{"compound": "IrLi2Cl6", "space_group": "Pnnm, orthorhombic", "method": "r2SCAN meta-GGA", "absolute local spin moment on Ir including SOC [μB]": 0.32, "total spin magnetic moment with spin-orbit coupling [μB per formula unit]": 0.63}
{"compound": "Li8IrO6", "space_group": "R-3", "method": "r2SCAN meta-GGA", "absolute local spin moment on Ir including SOC [μB]": 0.03}
{"compound": "IrZnMg2O6", "space_group": "R3, rhombohedral", "method": "r2SCAN meta-GGA", "absolute local spin moment on Ir including SOC [μB]": 1.02}
{"compound": "AuNiI4", "space_group": "C2/m, monoclinic", "method": "r2SCAN+U+rVV10", "absolute local spin moment on Ni including SOC [μB]": 1.52, "absolute local spin moment on Au including SOC [μB]": 0.24}
{"compound": "IrBaLi2Br8", "space_group": "P2/m, monoclinic", "method": "r2SCAN+rVV10", "absolute local spin moment on Ir including SOC [μB]": 0.05}
{"compound": "CaIrO4", "space_group": "P21", "method": "r2SCAN meta-GGA", "absolute local spin moment on Ir including SOC [μB]": 0.73}
{"compound": "Ca3CoIrO6", "space_group": "R-3c", "method": "r2SCAN meta-GGA", "absolute local spin moment on Ir including SOC [μB]": 0.26}
{"compound": "IrPb2F8", "space_group": "C2/m, monoclinic", "method": "r2SCAN meta-GGA", "absolute local spin moment on Ir including SOC [μB]": 0.03, "total spin magnetic moment with spin-orbit coupling [μB per formula unit]": 0.07}
{"compound": "IrCaF6", "space_group": "C2/m, monoclinic", "method": "r2SCAN meta-GGA", "absolute local spin moment on Ir including SOC [μB]": 0.02}
{"compound": "IrRbCsF6", "space_group": "P312, trigonal", "method": "r2SCAN meta-GGA", "absolute local spin moment on Ir including SOC [μB]": 0.07, "total spin magnetic moment with spin-orbit coupling [μB per formula unit]": 0.15}
{"compound": "SnRuCoSc", "space_group": "F-43m, cubic", "method": "r2SCAN meta-GGA", "absolute local spin moment on Co including SOC [μB]": 1.00}